Simulation summary

Calculations on PH3 adsorbed on methylated amorphous SiO2 (a model of SiOCH), with 2.8 Si-CH3 and 1.4 OH per nm² (1.45 nm² cell, gas at 10 Pa) with transition-state theory on r2SCAN+rVV10 (remark: not checked against measurements; one patch of a glass that a learned potential made; the slab may have a lower form) yield a base-10 logarithm of the equilibrium fractional coverage of the intact adsorbate at 250 °C, without reactions of -7.0.

Calculations on H2 adsorbed on amorphous Si3N4 surface with 4.3 NH2 and 4.3 NH groups per nm² after WCl5 reacts with N-H* to form N-WCl4* and release HCl (in-plane cell area 1.16 nm², pressure of the gas 10 Pa) with transition-state theory on optB88-vdW//r2SCAN+rVV10 (remark: not checked against measurements; one patch of a glass that a learned potential made; the slab has a lower form) yield a base-10 logarithm of the equilibrium fractional coverage of the intact adsorbate at 250 °C, without reactions of -8.2.

With transition-state theory on rev-vdW-DF2//r2SCAN+rVV10, we obtain for RuO4 adsorbed on a full inhibitor layer of trimethylamine (bound by NMe3 → C3H8N* + ½ H2; 3.2 per nm²) on Ru(0001) (clean surface) (in-plane cell area 1.57 nm², pressure of the gas 10 Pa) (remark: not checked against measurements; with estimated vibrations) a base-10 logarithm of the equilibrium fractional coverage of the intact adsorbate at 250 °C, without reactions of 0.0.